Task: estimate the r2SCAN+SOC result for La₆Sb₂Bi₃As (space group C2, No. 5) (remark: doubtful: it includes the strain energy of another functional's geometry).
Answer: energy relative to the composition-weighted average of La₃SbAs₂ and La₃SbBi₂ in their Immm forms 9.288 meV atom⁻¹